Computed values

Calculations on Pt$_2$Pd$_7$ (space group P$\bar{3}$1m, trigonal) with HSE yield a density of states within about 0.4 eV of the Fermi level of 1.257 states/eV per atom. With GGA-PBEsol, we obtain for Zr on the Ti site (Zr$_{Ti}$) in Ti$_2$PdZn (space group I4/mmm, tetragonal) (site fraction 1/18) a density of states within about 0.4 eV of the Fermi level of 1.091 states/eV per atom. With r²SCAN, we obtain for a neutral Ni-site vacancy (V$_{Ni}$) (next to 1 Ni and 11 Pt) in Pt$_{13}$Ni$_3$ (space group Amm2, orthorhombic) (32 atoms/cell) a density of states within about 0.4 eV of the Fermi level of 1.133 states/eV per atom, a spin polarisation near the Fermi level of -24.79 %, a net spin moment of the cell of 12.75 μB and a largest spin moment on one atom of 1.191 μB. Calculations on Cu on the Au site (Cu$_{Au}$) (next to 10 Au and 2 Sn) in ζ′-Au$_5$Sn (site fraction 1/20) with LDA yield a density of states within about 0.4 eV of the Fermi level of 0.285 states/eV per atom.